* LaY2Cu6 in P6/mmm: DFT-r2SCAN formation energy -0.21 eV/atom
* C$_{6}$H$_{6}$CrN$_{4}$S$_{2}$ in P2$_{1}$2$_{1}$2$_{1}$: r2SCAN+rVV10 nearest neighbours (C–H) 1.09 Å, nearest neighbours (C–N) 1.15 Å, nearest neighbours (C–S) 1.62 Å, nearest neighbours (Cr–N) 1.98 Å
* SrMg$_{2}$Cu in Cmcm: DFT-r2SCAN shear modulus 18.9 GPa, Young's modulus 47.8 GPa, Poisson ratio 0.26, density 3.29 g/cm³, hydrostatic bulk modulus 32.2 GPa, universal anisotropy index 1.1
* LaBi in Fm-3m: r2SCAN+rVV10 plasma frequency 1.03 eV, rms Fermi velocity 4.28 ×10⁵ m/s, resistivity times mean free path 209 ×10⁻¹⁶ Ω m²